{"compound": "the reaction Al(N(CH3)2)3Cl* → Al(N(CH3)2)3* + Cl* on Al-terminated D023-ZrAl3(110)", "method": "optB88-vdW//rev-vdW-DF2", "remark": "the same calculation in rev-vdW-DF2 missed its lab check", "intrinsic activation energy of the surface step, from the adsorbed reactant [eV]": 0.73}
{"compound": "the reaction N2H4* → 2 NH2* on Ir(211) precovered with 1.6 hfac per nm²", "system": "1.82 nm² cell, hfac: hexafluoroacetylacetonate", "method": "optB88-vdW//rev-vdW-DF2", "remark": "the same calculation in rev-vdW-DF2 missed its lab check on clean surfaces' barriers; the clean surface's cell may differ in width", "coverage-induced shift of the transition-state energy from its clean-surface value, both relative to the gas phase [eV]": -0.59}
{"compound": "LaCl3 (10-10) surface", "system": "reaction La(tfac)2* + Cl* → La vacancy + LaCl(tfac)2(g) (tfac = trifluoroacetylacetonate) at a top La atom (originally bonded to 8 Cl), 1.96 nm² surface cell", "method": "r2SCAN+rVV10", "remark": "not checked against measurements", "ΔE_des of the etch product [eV]": 4.49}
{"compound": "HfB2 (hafnium diboride)", "space_group": "P6/mmm", "system": "Zn in an interstitial position (Zn_{i})", "method": "PBEsol on r2SCAN geometries", "remark": "not checked against measurements; may not be converged with the cell's size; it pushes an atom of B off its site", "heat of solution of Zn from bulk zinc [eV]": 8.51}
{"compound": "HCHO/Rh(100) adsorption system", "method": "r2SCAN+rVV10//rev-vdW-DF2", "remark": "the same calculation in rev-vdW-DF2 missed its lab check", "energy of adsorption (negative = exothermic) [eV]": -1.85, "ΔE_f (vs. CH4(g), H2O(g), H2(g)) [eV]": 0.76}
{"compound": "SiH2CH3/PtSi(011) (b < a < c setting, Si-terminated) with 6.3 Cl/nm² preadsorbed", "system": "surface cell area 1.58 nm²", "method": "rev-vdW-DF2", "remark": "the surface itself rearranges", "sum of net atomic Bader charges over the adsorbate [e]": 0.41, "ΔWF on adsorption [eV]": -0.07, "upper end of the adsorbate's harmonic vibrational spectrum [1/cm]": 3048}
{"compound": "H/Si0.5Ge0.5(100)-(2×1) with two H per dimer (one on each atom)", "system": "band of the bend of GeH bonded to Ge and two Si (2 modes per cell) at the reacting site before the step Si-H* + Hf(NMe2)4 → Si-Hf(NMe2)3* + HNMe2, cell area 1.2 nm²", "method": "r2SCAN+rVV10", "remark": "not checked against measurements; one random arrangement of the alloy", "IR intensity per cell with the field normal to the surface [km/mol]": 0.3}
{"compound": "ZnO (zinc oxide)", "system": "N–Na defect pair (N_{O}–Na_{Zn}), charge -1, spin 1/2, about C3v symmetry, nucleus: Zn with 1 N at 1.93 Å and 3 O at 1.98 to 2.01 Å, 1.93 Å from the atom with the most spin, mean of 3 alike", "method": "PBEsol on HSE06 geometries", "remark": "the isotropic part lacks core polarization", "⁶⁷Zn Fermi contact parameter a [MHz]": -25.6, "Zn-67 anisotropic HFCC A_dip (A∥ = A_iso + 2A_dip) [MHz]": -3.10}